Calculated properties

* 4-layer stack of BN in Ab Ca Ab Ba stacking, stacking sequence read from the bottom up, capital letters denote anions: rev-vdW-DF2 (remark: not checked against measurements) theoretical band gap Eg 4.22 eV
* polar orthorhombic (Pca21) ZrO2 with 12.5% Ce on the cation sites, the dopants clustered on neighbouring sites, homogeneous switching via polar/spacer layer exchange, stress-free Zr28Ce4O64 cell: HSE06 on r2SCAN+rVV10 geometries theoretical band gap Eg (at the transition state) 4.00 eV
* Mg/Hf co-doped zinc-blende AlN (16.7% Mg and 16.7% Hf, as fractions of cation sites), fully relaxed, single Al32Mg8Hf8N48 SQS: PBEsol (remark: the same calculation in HSE06 missed its lab check) theoretical band gap Eg (counting any defect levels) 2.11 eV
* Hf0.5Zr0.5O2 (polar orthorhombic Pca2₁) doped with Mg on 3.12% of the cation sublattice and charge-balanced by vacancies on 1.56% of O sites, on a (001) polar-phase template at -1% epitaxial strain, in its own energetically favored orientation, one Zr16Hf15MgO63 quasirandom configuration: r2SCAN+rVV10 (remark: not checked against measurements) theoretical band gap Eg (counting any defect levels) 4.13 eV
* HfO2:Nb,N (P21/c monoclinic) with 3.12% cation-site Nb and 1.56% anion-site N, fully relaxed, single Hf31NbO63N SQS: HSE06 on r2SCAN+rVV10 geometries (remark: not checked against measurements) theoretical band gap Eg (counting any defect levels) 4.69 eV
* 8-layer MoS2 nanosheet with atomic planes ordered AbA BcB CaC AbA BcB CaC AbA BcB from bottom to top, stacking sequence read from the bottom up, capital letters denote anions: rev-vdW-DF2 (remark: not checked against measurements) theoretical band gap Eg 0.70 eV
* Hf0.5Zr0.5O2 (polar orthorhombic Pca2₁) doped with Y on 6.25% of the cation sublattice and charge-balanced by vacancies on 1.56% of O sites, (111)-oriented film at -3% epitaxial strain, biaxial, one Hf15Zr15Y2O63 special quasirandom structure, uniform switching in which polar layers become spacers and vice versa: HSE06 on r2SCAN+rVV10 geometries theoretical band gap Eg (at the transition state) 5.10 eV
* sodium- and gallium-codoped wurtzite ZnO, with 25% and 25% of cation sites occupied, respectively, fully relaxed, single Zn24Na12Ga12O48 SQS: HSE06 (remark: this method missed its lab check) theoretical band gap Eg (counting any defect levels) 1.60 eV
* tetragonal P42/nmc phase of HfO2 with 1.56% of the O sublattice left vacant without charge compensation, relaxed lattice, Hf32O63 simulation cell: HSE06 on r2SCAN+rVV10 geometries (remark: not checked against measurements) theoretical band gap Eg (counting any defect levels) 2.62 eV
* vacancy-compensated Hf-doped AlN in the layered hexagonal phase, kept flat, with 6.25% Hf and 2.08% vacancies per cation site, fully relaxed, single Al44Hf3N48 SQS: HSE06 on r2SCAN+rVV10 geometries (remark: this method missed its lab check) theoretical band gap Eg (counting any defect levels) 4.20 eV
* Zn-Si co-doped h-BN-like AlN (8.33% Zn, 8.33% Si of cation sites), constrained to be planar, fully relaxed, single Al40Zn4Si4N48 SQS: HSE06 on r2SCAN+rVV10 geometries (remark: this method missed its lab check) theoretical band gap Eg (counting any defect levels) 4.40 eV
* SrTiO3–BaTiO3 perovskite superlattice with (001) orientation, 3 and 1 cation planes in turn, stress-free, space group Cm: DD-PBE0 on r2SCAN+rVV10 geometries (remark: not checked against measurements; its symmetry isn't settled) theoretical band gap Eg 3.42 eV
* polar orthorhombic (Pca21) ZrO2, (111) film at -1% biaxial strain, uniform polarization reversal with the polar and spacer layers swapping roles: HSE06 on r2SCAN+rVV10 geometries theoretical band gap Eg (at the transition state) 5.87 eV
* Hf0.5Zr0.5O2 (polar orthorhombic Pca2₁) doped with Ca on 3.12% of the cation sublattice and charge-balanced by vacancies on 1.56% of O sites, (111) film, in-plane biaxial strain -1%, a single quasi-random Zr16Hf15CaO63 configuration: HSE06 on r2SCAN+rVV10 geometries (remark: not checked against measurements) theoretical band gap Eg (counting any defect levels) 5.14 eV
* anatase-phase TiO2 in which silicon replaces 1 of the titanium atoms in 8 formula units, P-42m film in (001) orientation, strained -2% along both in-plane directions: r2SCAN+rVV10 (remark: not checked against measurements; its symmetry isn't settled) theoretical band gap Eg 2.32 eV
* bulk Hf0.5Zr0.5O2 crystal with the polar Pca2_1 structure, ordered alloy, at +1% biaxial strain in its (111) plane: RPBE on r2SCAN+rVV10 geometries (remark: not checked against measurements) theoretical band gap Eg 4.12 eV
* monoclinic (P21/c) ZrO2 with Er on 6.25% of the cation sites and compensating vacancies on 1.56% of the O sites, clamped to the polar phase's (111) plane at +2% biaxial strain, in its own lowest orientation, one quasi-random Zr30Er2O63 cell: PBEsol (remark: not checked against measurements; 4f levels left out) theoretical band gap Eg (counting any defect levels) 3.59 eV
* bilayer of WSSe (Se-W-S from the bottom) on MoSSe (S-Mo-Se from the bottom) in AbA CbC stacking, stacking written from the bottom layer up, anion sites capitalized, lattice mismatch fully accommodated by strain: HSE06 on r2SCAN+rVV10 geometries (remark: not checked against measurements) theoretical band gap Eg 1.79 eV
* magnesium- and silicon-codoped wurtzite GaN, with 4.17% and 4.17% of cation sites occupied, respectively, fully relaxed, one Ga44Mg2Si2N48 SQS, uniform switching through the layered hexagonal (P6_3/mmc) structure: HSE06 on r2SCAN+rVV10 geometries theoretical band gap Eg (at the transition state) 2.77 eV
* magnesium- and titanium-codoped wurtzite GaN, with 12.5% and 12.5% of cation sites occupied, respectively, fully relaxed, single Ga36Mg6Ti6N48 SQS: PBEsol (remark: the same calculation in HSE06 missed its lab check) theoretical band gap Eg (counting any defect levels) 1.53 eV
* polar orthorhombic (Pca21) Hf0.5Zr0.5O2 with Ce on 9.38% of the cation sites, fully relaxed, single Zr15Hf14Ce3O64 SQS: HSE06 on r2SCAN+rVV10 geometries (remark: not checked against measurements) theoretical band gap Eg (counting any defect levels) 3.95 eV
* stack of MoSe2, MoSe2 and WSe2 (bottom to top) in AbA BaB CbC stacking, stacking written from the bottom layer up, anion sites capitalized, lattice mismatch fully accommodated by strain: HSE06 on r2SCAN+rVV10 geometries (remark: not checked against measurements) theoretical band gap Eg 1.63 eV
* wurtzite GaN alloyed with Y at 8.33% of the cation sites, (0001) film, in-plane biaxial strain +1%, a single quasi-random Ga44Y4N48 configuration: HSE06 on r2SCAN+rVV10 geometries (remark: this method missed its lab check) theoretical band gap Eg (counting any defect levels) 3.06 eV
* anatase TiO2 with 1 W for Ti and 2 N for O in 8 formula units, lowest arrangement found, stress-free, space group Cm: DD-PBE0 on r2SCAN+rVV10 geometries (remark: not checked against measurements) theoretical band gap Eg 2.71 eV